According to DFT-r2SCAN, the (100) facet of Sn4S5 in No. 87 (remark: perhaps lowered by a distortion) has a specific surface energy of 0.1 J/m².
At the DFT-r2SCAN level, the (20-1) surface of Zr6Ti2Re in C2/m shows a specific surface energy of 1.9 J/m².
At the r2SCAN+rVV10 level, the (311) facet of ZnCd2BeAs8 in No. 21 shows a specific surface energy of 0.7 J/m².
According to DFT-r2SCAN, the (131) surface of SrAl3 in Cmcm has a specific surface energy of 0.9 J/m².
According to DFT-r2SCAN, the (110) facet of TiGaAcSrO6 in No. 216 (another termination) (remark: may be polar) has a specific surface energy of 3.5 J/m².
According to DFT-r2SCAN, the (001) surface of Sc3ZnAl7Ge in P-1 has a specific surface energy of 1.2 J/m².
According to r2SCAN+U, the (110) facet of TiMnSiO5 in No. 2 has a specific surface energy of 0.9 J/m².
According to DFT-PBEsol, the (101) facet of GaIn8Ag3 in No. 89 has a specific surface energy of 0.6 J/m².
According to r2SCAN+rVV10, the (103) surface of BaMgBi2 in I4/mmm has a specific surface energy of 0.6 J/m².
At the DFT-r2SCAN level, the (010) facet of ZnCdAs4 in No. 9 shows a specific surface energy of 0.7 J/m².
According to DFT-r2SCAN, the (210) facet of PdFe2 in No. 227 has a specific surface energy of 2.1 J/m².
According to DFT-r2SCAN, the (210) facet of IrV6Si in No. 210 has a specific surface energy of 3.0 J/m².
At the DFT-r2SCAN level, the (100) facet of GaCuSi2As4 in No. 82 shows a specific surface energy of 0.9 J/m².
According to DFT-r2SCAN, the (112) facet of Ni2LuB2C in No. 139 (without spin polarization) has a specific surface energy of 1.8 J/m².
According to r2SCAN+rVV10, the (102) facet of γ-SeO2 (remark: perhaps lowered by a distortion) has a specific surface energy of 0.7 J/m².
According to DFT-PBEsol, the (01-12) surface of Ca2Cu3Zn8Al6 in R-3m has a specific surface energy of 1.3 J/m².
At the DFT-r2SCAN level, the (20-1) facet of Sn3Ir2La4Ge2 in No. 12 shows a specific surface energy of 0.7 J/m².
According to DFT-r2SCAN, the (111) surface of Sc3InO6 in Ibca has a specific surface energy of 1.1 J/m².
According to DFT-r2SCAN, the (010) facet of Ta3TiSr4O12 in No. 65 has a specific surface energy of 1.3 J/m².
According to DFT-r2SCAN, the (20-21) surface of Sc2TaB6 in P6/mmm has a specific surface energy of 3.2 J/m².
At the DFT-r2SCAN level, the (0001) facet of RhTlSe2 in No. 166 shows a specific surface energy of 0.2 J/m².
According to DFT-r2SCAN, the (001) facet of GaHg2Mg5 in No. 140 has a specific surface energy of 0.7 J/m².
According to r2SCAN+rVV10, the (11-24) facet of CdHgK2Sb2 in No. 187 has a specific surface energy of 0.5 J/m².
At the r2SCAN+rVV10 level, the (10-17) facet of YTlTe2 in No. 166 shows a specific surface energy of 0.4 J/m².
According to r2SCAN+rVV10, the (010) surface of BeGeN2 in Pna21 has a specific surface energy of 2.4 J/m².
According to DFT-PBEsol, the (001) facet of NbHf2GaO8 in No. 121 has a specific surface energy of 1.1 J/m².
At the DFT-r2SCAN level, the (110) surface of ZnMnS2 in I-42d shows a specific surface energy of 0.6 J/m².
According to DFT-r2SCAN, the (001) facet of TiCo3O8 in No. 71 has a specific surface energy of 1.0 J/m².
At the r2SCAN+rVV10 level, the (01-15) facet of SOF7B in No. 160 (remark: perhaps lowered by a distortion) shows a specific surface energy of 0.3 J/m².
At the DFT-r2SCAN level, the (01-18) facet of Be2Ni3Si2 in No. 160 (without spin polarization) shows a specific surface energy of 1.9 J/m².
At the r2SCAN+rVV10 level, the (021) facet of MgCs2GeTe4 in No. 70 shows a specific surface energy of 0.2 J/m².
According to DFT-r2SCAN, the (110) facet of PtNi2Fe in No. 123 has a specific surface energy of 2.4 J/m².